Simulation summary

C1 Mo1 N1 Ta1 [P31m] / PBEsol / electronic DOS in a window of about ±0.4 eV centered on the Fermi energy 0.201 states/eV per atom / isotropic shear modulus μ (Hill approximation) 170.5 GPa / Young's modulus E in the Hill approximation 433.8 GPa / elastic stiffness coefficient c11 513.0 GPa / elastic stiffness coefficient c12 245.3 GPa / elastic stiffness coefficient c13 160.3 GPa
Mn2 Sn2 Y1 [Fmmm] / r²SCAN+rVV10 / electronic DOS in a window of about ±0.4 eV centered on the Fermi energy 0.474 states/eV per atom / spin polarization near E_F -48.79 % / largest local spin magnetic moment μ_spin 4.041 μB